{"compound": "boron nitride (BN)", "system": "boron recoil atom, hexagonal BN structure, bonded to 3 N, 192-atom cell at 0 K, at r2SCAN+rVV10's lattice, kicked about 3° off [11-20], 33° from pointing at a bonded neighbour, on a line that passes 0.1 Å from the B atom 2.5 Å ahead, one trajectory after a recoil of 81 eV", "method": "r2SCAN molecular dynamics", "number of vacant B sites left": 0.00, "number of vacant N sites left": 1, "number of atoms left out of place (interstitial, shifted or on another element's site)": 1, "number of atoms that took a like atom's site": 0.00, "final distance of the struck atom from its site [Å]": 0.0}